DFT results

1. Cu₃Ag (space group Pmmm): DFT-LDA density of states within about 0.2 eV of the Fermi energy 0.295 states/eV per atom